Calculated properties

| Formula | Case | Theory | Remark | Result |
|---|---|---|---|---|
| Si(100)-2×1 fully covered by H–Si–Si–NH2 dimers with the same orientation along the row | (dimethylamino)trimethylsilane adsorbed, supercell area of 1.18 nm² | r2SCAN+rVV10 | - | Δμ_z of the cell on adsorption, with z along the outward normal and positive meaning positive end outward 0.13 e Å; adsorption-energy ZPE correction 0.03 eV; harmonic adsorption entropy at 250 °C and 1 bar -175 J/(mol K) |
| clean TiN(100) surface | GaCl3 adsorbed, supercell area of 1.16 nm² | r2SCAN+rVV10 | the adsorbed molecule has a nearly broken bond | Δμ_z of the cell on adsorption, with z along the outward normal and positive meaning positive end outward -0.95 e Å; ΔWF upon adsorption 1.45 eV; adsorption-energy ZPE correction -0.01 eV; harmonic adsorption entropy at 250 °C and 1 bar -156 J/(mol K) |
| methyl-functionalized amorphous SiO2 (model of SiOCH) with 2.8 Si-CH3/nm² and 1.4 OH/nm² | TiBr4 adsorbed, supercell area of 1.45 nm² | r2SCAN+rVV10 | one patch of a glass that a learned potential made; the slab may have a lower form | Δμ_z of the cell on adsorption, with z along the outward normal and positive meaning positive end outward -0.33 e Å; adsorption-energy ZPE correction 0.03 eV; harmonic adsorption entropy at 250 °C and 1 bar -184 J/(mol K) |
| amorphous Si3N4 surface with 4.3 NH2 nm⁻² and 4.3 NH nm⁻² | SiH3Cl adsorbed, supercell area of 1.16 nm² | r2SCAN+rVV10 | one patch of a glass that a learned potential made; the slab has a lower form | Δμ_z of the cell on adsorption, with z along the outward normal and positive meaning positive end outward -0.59 e Å; adsorption-energy ZPE correction 0.10 eV; harmonic adsorption entropy at 250 °C and 1 bar -167 J/(mol K) |
| bare W(110) | dicarbonyl(cyclopentadienyl)cobalt adsorbed, 1.13 nm² cell | r2SCAN+rVV10 | the adsorbed molecule has a nearly broken bond | Δμ_z of the cell on adsorption, with z along the outward normal and positive meaning positive end outward 0.33 e Å; ΔWF upon adsorption -0.53 eV; adsorption-energy ZPE correction -0.23 eV; harmonic adsorption entropy at 250 °C and 1 bar -231 J/(mol K) |
| a-HfO2 slab with 6.7 surface OH per nm² | thiophene adsorbed, supercell area of 1.19 nm² | r2SCAN+rVV10 | one patch of a glass that a learned potential made | Δμ_z of the cell on adsorption, with z along the outward normal and positive meaning positive end outward 0.01 e Å; adsorption-energy ZPE correction 0.02 eV; harmonic adsorption entropy at 250 °C and 1 bar -148 J/(mol K) |
| bare Ru(0001) surface | H2O adsorbed on a full inhibitor layer of butylphosphonic acid (bound by BuPO3H2 → PC4H10O3* + ½ H2; 5.7 per nm²), supercell area of 1.57 nm² | r2SCAN+rVV10 | includes a rearrangement of the surface | Δμ_z of the cell on adsorption, with z along the outward normal and positive meaning positive end outward -0.02 e Å; ΔWF upon adsorption 0.03 eV; adsorption-energy ZPE correction 0.12 eV; harmonic adsorption entropy at 250 °C and 1 bar -176 J/(mol K) |
| bare Cu(111) surface | H2 adsorbed on a full inhibitor layer of pivalic acid (bound by tBuCOOH → C5H9O2* + ½ H2; 3.4 per nm²), supercell area of 1.48 nm² | r2SCAN+rVV10 | - | Δμ_z of the cell on adsorption, with z along the outward normal and positive meaning positive end outward 0.06 e Å; ΔWF upon adsorption -0.07 eV; adsorption-energy ZPE correction 0.10 eV; harmonic adsorption entropy at 250 °C and 1 bar -103 J/(mol K) |
| bare Mo(110) | H2O adsorbed on a full inhibitor layer of aniline (bound by aniline → C6H6N* + ½ H2; 2.6 per nm²), 1.54 nm² cell | r2SCAN+rVV10 | - | Δμ_z of the cell on adsorption, with z along the outward normal and positive meaning positive end outward 0.26 e Å; ΔWF upon adsorption -0.31 eV; adsorption-energy ZPE correction 0.05 eV; harmonic adsorption entropy at 250 °C and 1 bar -102 J/(mol K) |
| amorphous Al2O3 with 7.2 OH per nm² | SiH3Cl adsorbed, 1.11 nm² cell | r2SCAN+rVV10 | includes a surface proton's move; one patch of a glass that a learned potential made; the slab has a lower form | Δμ_z of the cell on adsorption, with z along the outward normal and positive meaning positive end outward -0.16 e Å; adsorption-energy ZPE correction 0.11 eV; harmonic adsorption entropy at 250 °C and 1 bar -168 J/(mol K) |
| bare Co(0001) surface | MoO2Cl2 adsorbed, supercell area of 0.84 nm² | r2SCAN+rVV10 | - | Δμ_z of the cell on adsorption, with z along the outward normal and positive meaning positive end outward -0.16 e Å; ΔWF upon adsorption 0.34 eV; adsorption-energy ZPE correction -0.01 eV; harmonic adsorption entropy at 250 °C and 1 bar -185 J/(mol K) |
| Cu2O(100) with 5.6 bridging OH per nm² (a model of copper's native oxide) | dicarbonyl(cyclopentadienyl)cobalt adsorbed, 1.43 nm² cell | r2SCAN+rVV10 | - | Δμ_z of the cell on adsorption, with z along the outward normal and positive meaning positive end outward 0.30 e Å; adsorption-energy ZPE correction 0.02 eV; harmonic adsorption entropy at 250 °C and 1 bar -175 J/(mol K) |
| Si0.5Ge0.5(100)-(2×1):Cl (1 Cl per dimer atom) | Ge2H6 adsorbed, supercell area of 1.22 nm² | r2SCAN+rVV10 | a lower, reacted state exists; one random arrangement of the alloy | Δμ_z of the cell on adsorption, with z along the outward normal and positive meaning positive end outward -0.03 e Å; adsorption-energy ZPE correction 0.02 eV; harmonic adsorption entropy at 250 °C and 1 bar -139 J/(mol K) |
| (0001) face of 4H-SiC with a single OH on every outermost silicon | tetrakis(dimethylamido)hafnium adsorbed, supercell area of 0.98 nm² | r2SCAN+rVV10 | on the hexagonally stacked one of this polytype's two terraces | Δμ_z of the cell on adsorption, with z along the outward normal and positive meaning positive end outward 0.25 e Å; adsorption-energy ZPE correction 0.08 eV; harmonic adsorption entropy at 250 °C and 1 bar -271 J/(mol K) |
| a-TiO2 slab with 4.1 surface OH per nm² | (cyclopentadienyl)trimethoxohafnium adsorbed, supercell area of 1.46 nm² | r2SCAN+rVV10 | one patch of a glass that a learned potential made | Δμ_z of the cell on adsorption, with z along the outward normal and positive meaning positive end outward 0.68 e Å; adsorption-energy ZPE correction 0.16 eV; harmonic adsorption entropy at 250 °C and 1 bar -306 J/(mol K) |
| hydroxylated wz-ZnO(0001) slab with a bridging OH surface density of 5.6 nm⁻² | butanethiol adsorbed, supercell area of 1.08 nm² | r2SCAN+rVV10 | includes a rearrangement of the surface; the polar slab has an unscreened field | Δμ_z of the cell on adsorption, with z along the outward normal and positive meaning positive end outward 0.10 e Å; adsorption-energy ZPE correction 0.03 eV; harmonic adsorption entropy at 250 °C and 1 bar -175 J/(mol K) |